First-principles data

GGA-PBEsol gives a vanadium atom occupying a niobium lattice site in Ta2NbSi6 (C222) (site fraction 1/4) (remark: doubtful: it includes the strain energy of another functional's geometry) a substitutional energy of 0.40 eV.

GGA-PBE gives Y3LuO6 (Cm) a ρ of 6.618 g/cc, a ⟨dNN⟩ of 2.249 angstrom, a lattice parameter along the a axis of 13.30 angstrom, a b lattice parameter of 3.649 angstrom, a c lattice constant of 6.303 angstrom and a conventional-cell β of 118.1 °.

PET-OMat-S (machine-learned potential) gives CdHg3Te4 (Pm-3m) a ΔEf of -0.07 eV per atom.

GGA-PBEsol gives the (11-20) surface of NiAl3 (R-3m) (8.5 Å film) an electron work function of 4.22 eV.

HSE06 hybrid DFT gives a (11-20)-oriented RbSrCO3F surface (P-6m2) (7.9 Å slab) an EA of 1.51 eV.

RPBE predicts that a (100)-oriented AgCoAl surface (I4mm) (7.2 Å slab) has a density of states N(E) averaged over approximately EF ± 0.2 eV of 0.988 states/eV per atom.

GGA-PBEsol predicts that bct tin (I4/mmm) has a density of states N(E) averaged over approximately EF ± 0.4 eV of 0.529 states/eV per atom.

GGA-PBE predicts that a copper atom occupying a manganese lattice site in rhodochrosite (manganese carbonate) (site fraction 1/8) has a total spin moment per cell of 4 Bohr magnetons and a largest atomic spin magnetic moment of 4.490 Bohr magnetons.